Simulation summary

Crystal & Space group & Case & Functional & Remark & Result \\
\hline
PF3 on Al-terminated NiAl(100) & - & - & detailed balance with unit sticking on rev-vdW-DF2 & this method missed its lab check on binding energies & desorption rate constant at 200 °C, log10(k/s⁻¹) -8.1; desorption rate constant at 300 °C, log10(k/s⁻¹) -3.9; desorption rate constant at 400 °C, log10(k/s⁻¹) -1.0 \\
gas-phase ligand exchange between SiBr4 and SiH2Cl2 to form SiHBr3 and SiHBrCl2 & - & - & ωB97X-D3(BJ) & - & ΔS of reaction at 1 bar and 298 K 21.3 J/(mol K); vibrational zero-point term in Δ_rH 1.5 kJ mol⁻¹ \\
Cu(P(CH3)3)Cp adsorbed on Cu(111) & - & - & rev-vdW-DF2 & - & ZPE change on adsorption -0.05 eV; Bader net charge Q_ads 0.03 e; ΔΦ (after minus before adsorption) at one adsorbate per 1.41 nm² -1.30 eV \\
solid Fe(C14H15)(C5Me5) (C14H15 has SMILES Cc1c2c(c(C)[c-]3cccc13)CCC2) & - & P-1 molecular crystal with 2 formula units in the primitive unit cell & rev-vdW-DF2 & this method missed its lab check on differences between like compounds & ZPE(gas) − ZPE(crystal) -3.4 kJ mol⁻¹ \\
TaN(001)/monoclinic HfO2(001)/TaN(001) & - & added O atom (bonded to 4 Ta at 2.02 to 2.12 Å; 3.4 Å into the electrode from the electrode's outer plane) at interstitial O (3.4 Å into the electrode from the electrode's outer plane) in a stack & LAK ΔSCF on r²SCAN geometries & atoms' shifts narrowly missed their lab check; one small model of the interface; the stack has a lower, rebuilt form; includes a wider rearrangement of the stack & O 1s BE (vs. E_F, calibrated to one measured line) 531.22 eV \\
SnSSe (S-Sn-Se from the bottom) on ZrS2 bilayer in AbC AbC stacking & - & registry given bottom first, anions in caps, strained to a shared lattice constant a & DFT-LDA & not checked against measurements & calculated electronic band gap 0.57 eV \\
clean Ge(100)-p(2×2) surface with asymmetric dimers & - & Mg atom (in C5H5Mg; bonded to 5 C, and to 2 Ge of the surface) of the adsorbed product of the step MgCp2 → Mg(C5H5)* + C5H5*, areal coverage of 0.78 per square nanometer & r²SCAN ΔSCF on r²SCAN+rVV10 geometries & not checked against measurements; the product may have lower forms & Mg 2p3/2 XPS shift relative to Mg bonded to 10 C in magnesocene vapor -1.60 eV; initial-state part of the Mg 2p3/2 shift (relative to Mg bonded to 10 C in gaseous MgCp2) 0.74 eV; final-state (screening) part of the Mg 2p3/2 shift (relative to Mg bonded to 10 C in gaseous MgCp2) -2.34 eV \\
zinc-blende InP & F-43m & Pd on In's site, net spin 3 μB at charge 0 and 2 μB at charge -1 & HSE06 hybrid DFT & the spin is unsure; such values missed their lab check & Franck–Condon shift d_FC in charge state 0, from the geometry of charge state -1 0.17 eV; electron–phonon coupling strength (Huang–Rhys factor) in charge state 0, from the geometry of charge state -1 12; effective phonon frequency ħΩ for charge state 0 in the 0/-1 configuration coordinate diagram 12 meV; Franck–Condon shift d_FC in charge state -1, from the geometry of charge state 0 0.17 eV; electron–phonon coupling strength (Huang–Rhys factor) in charge state -1, from the geometry of charge state 0 12; effective phonon frequency ħΩ for charge state -1 in the 0/-1 configuration coordinate diagram 13 meV \\
(100) surface of Si0.5Ge0.5, reconstructed p(2×2) with buckled dimers and initially bare, after adsorbing 9.8 Cl per square nanometre & - & 1.23 nm² slab cell & rev-vdW-DF2//r²SCAN+rVV10 & a rebuilt layer, which a real surface needn't reach; one random arrangement of the alloy; r2SCAN+rVV10 missed its lab check on level shifts & shift of the vacuum level from the unmodified surface, relative to the potential deep in the slab 0.41 eV \\
monoclinic zirconium oxide & - & F substitutional on O paired with a Ge substitutional on Zr, charge 0, spin 1/2, on the O site with 3 Zr at a mean 2.09 Å, about C1 symmetry, nucleus: O with 3 Zr at 2.12 to 2.24 Å and 1 Ge at 2.23 Å, 2.23 Å from the atom with the most spin & PBEsol on HSE06 geometries & this charge is never the stable one & isotropic ¹⁷O HFCC -71.7 MHz; ¹⁷O anisotropic HFCC A_aniso (A∥ = A_iso + 2A_aniso) -14.3 MHz; eQV_zz/h at the ¹⁷O nucleus -1.83 MHz; local spin population from Voronoi analysis 0.103 electrons \\
the reaction Mo(PhEt)2* → Mo(cyclo[C(CHCH3)CHCHCHCHCH])(PhEt)* + H* on Mo(110) & - & PhEt: ethylbenzene & harmonic transition-state theory on optB88-vdW//rev-vdW-DF2 & the same calculation in rev-vdW-DF2 missed its lab check on barriers; an adsorbate's ring lies on the surface, and has nearly left its metal & log10 of the reverse rate coefficient in s⁻¹ per surface site at 300 °C, for unit coverages of the reacting species -18.8 \\
m-Hf0.5Zr0.5O2 (101) slab in vacuum (P21/c, 8 cation layers) & - & Hf/Zr in alternate layers, double-sided adsorption, 2 H2O per side, cell area 41 Å² & r²SCAN+rVV10 & not checked against measurements & surface excess stress parallel to the cell edge of length 5.21 Å (positive values indicate tension) 1.08 N/m; surface stress in the in-plane direction orthogonal to the 5.21 Å edge of the surface cell (positive values tensile) -0.66 N/m; shear surface stress abs(f_12) (axis 1 along the 5.21 Å lattice vector) 0.02 N/m \\